monoclinic Sn3PbO8 (P2/m), face: (1 0 0); r²SCAN; area-weighted mean surface energy from the Wulff construction 1.35 J/m²; percentage of total facet area from the dominant form in the equilibrium morphology 16 %; flatness of the crystal's equilibrium form 1.08; particle elongation (Gibbs–Wulff construction) 1.25; ECS sphericity 0.94; formation energy E_f of 5 nm NPs -1.496 eV/atom
hexagonal RuW6C7 (P-6m2), face: (0 0 1); r²SCAN; area-weighted mean surface energy from the Wulff construction 3.51 J/m²; percentage of total facet area from the dominant form in the equilibrium morphology 28 %; flatness of the crystal's equilibrium form 1.02; particle elongation (Gibbs–Wulff construction) 1; ECS sphericity 0.96; formation energy E_f of 5 nm NPs 0.243 eV/atom
trigonal Al5GaO9 (P-3); r²SCAN; area-weighted mean surface energy from the Wulff construction 1.81 J/m²; percentage of total facet area from the dominant form in the equilibrium morphology 27 %; flatness of the crystal's equilibrium form 1.35; particle elongation (Gibbs–Wulff construction) 1; ECS sphericity 0.92; formation energy E_f of 5 nm NPs -2.969 eV/atom